First-principles data

Within vdW-DF3-opt2, HfTiMoZn (space group P4mm) is found to have a density of states within about 0.2 eV of the Fermi level of 0.901 states/eV per atom and a mean Fermi velocity of 3.410 10⁵ m/s.